Computed values

RPBE run on SmRhBi (space group Pnma), (101) facet, slab: large finished: OOH adsorption energy (RPBE) = 2.68 eV
RPBE run on Pd3Au2Bi (space group P-3m1), (11-20) surface finished: OOH adsorption energy (RPBE) = 4.26 eV
RPBE run on CaPtCu4 (space group Cmmm), slab: large (remark: +3.68 eV and +2.94 eV on other faces) finished: OOH adsorption energy (RPBE) = 3.74 eV